First-principles data

Within rev-vdW-DF2, Pd in place of one Ti atom 4.2 Å below the TiN(100) surface is found to have a height of Pd above the clean surface's top atoms of -4.47 Å, a displacement of Pd from the lattice site of 0.23 Å, a distance from Pd to the nearest N of 2.08 Å, a distance from Pd to the nearest Ti of 2.83 Å, a Bader charge of Pd of 0.37 e and a largest displacement of a host atom of 0.25 Å.